Computed values

Crystal	Space group	Case	Method	Result
ScNbCo₂Si₂	Pmn2₁	-	r2SCAN	volume 13.8 Å³ per atom
HfTi2	P6/mmm	(10-12) surface	r2SCAN	work function 3.65 eV
(103)-oriented YbNiRhAs₂ surface	P4/nmm	spin-restricted	r2SCAN	work function 4.11 eV
Li₃Cu₂Al₅Se₄S₆	C222	-	HSE06	calculated band gap 3.37 eV